First-principles data

* epsilon-iron monosilicide (P2<sub>1</sub>3): PBEsol (remark: doubtful: the gap is so narrow that the bands may be crossed or inverted) calculated band gap 0.1 eV [lab value: band gap = 0.04 eV (approximate, correlated semiconductor, low-temperature gap)]
* Ga2NP (Amm2): r²SCAN+D3(BJ) density 4.251 g/cm³, mean distance to the nearest neighbour 1.976 Å, lattice constant a 6.640 Å, lattice constant b 3.504 Å, lattice constant c 18.58 Å, mean distance from the Ga site to its first shell of neighbours 1.970 Å